First-principles data

monoclinic TaP2 (C2/m, no. 12) / DFT-PBEsol (remark: without LO-TO splitting) / highest phonon wavenumber at q = 0 (without LO–TO splitting): 450 cm⁻¹
tetragonal SrCaSe6 (P-4, no. 81), with the lattice vectors of SrCaS6 / DFT (r2SCAN) (remark: without LO-TO splitting) / highest phonon wavenumber at q = 0 (without LO–TO splitting): 267 cm⁻¹